Computed values

freestanding (110)-oriented tetragonal HfO2 (P42/nmc) thin film with a thickness of 6 cation layers, indexed with a = 3.6 Å, b = 3.6 Å, c = 5.2 Å, slab cell relaxed in plane at fixed symmetry, per-area values normalized to the as-cut area, no adsorbates by LDA on r²SCAN+rVV10 geometries (remark: not checked against measurements) → bulk energy of the parent phase with respect to monoclinic P21/c bulk 114.6 meV per cation
freestanding (011)-oriented ZrO2 thin film 8 cation layers thick, cut from the ferroelectric orthorhombic Pca2_1 phase, polar axis along c, clean surfaces, labeled by the as-cut polarization by r²SCAN on r²SCAN+rVV10 geometries (remark: not checked against measurements) → bulk energy of the parent phase with respect to monoclinic P21/c bulk 50.0 meV per cation
freestanding (011)-oriented Hf0.5Zr0.5O2 thin film 8 cation layers thick, cut from the ferroelectric orthorhombic Pca2_1 phase, polar axis: c, ordering: alternate Hf and Zr planes, adsorbate loading per face: 3 HF per 37 Å² by r²SCAN+rVV10 (remark: not checked against measurements) → bulk energy of the parent phase with respect to monoclinic P21/c bulk 38.7 meV per cation